Simulation summary

| Compound | System | Method | Remark | Result |
|---|---|---|---|---|
| a-HfO2 with a surface OH coverage of 6.7 per nm² | reaction O-H* + HfCp(NMe2)3 → O-Hf(C5H5)(NMe2)2* + HNMe2 (HfCp(NMe2)3 = (cyclopentadienyl)tris(dimethylamido)hafnium) at a full inhibitor layer of methanethiol (bound by MeSH + OH* → CH3S* + H2O; 3.3 per nm²), less one molecule per cell,, slab cell with a surface area of 1.19 nm² | ωB97M-V//r²SCAN+rVV10 | not checked against measurements; one patch of a glass that a learned potential made | transition-state level, with the zero of energy at the separated reactants -1.10 eV; reaction barrier from the adsorbed state 0.30 eV; inhibitor-induced shift in transition-state energy (inhibited minus uninhibited surface, each at its best site) 0.71 eV; E(separated products) − E(separated reactants) -1.28 eV |
| a-SiO2 with a surface OH coverage of 4.1 per nm² | reaction [C2H3O2]* + Mo(NMe2)4 → NMe2* + [C2H3O2]Mo(NMe2)3 (Mo(NMe2)4 = tetrakis(dimethylamido)molybdenum) at a full inhibitor layer of acetic acid (bound by AcOH + OH* → C2H3O2* + H2O; 3.4 per nm²), less one molecule per cell,, slab cell with a surface area of 1.45 nm² | HSE06-D3(BJ)//r²SCAN+rVV10 | not checked against measurements; from a constrained structure, not a true saddle; one patch of a glass that a learned potential made; the slab has a lower form | transition-state level, with the zero of energy at the separated reactants 0.16 eV; reaction barrier from the adsorbed state 0.65 eV |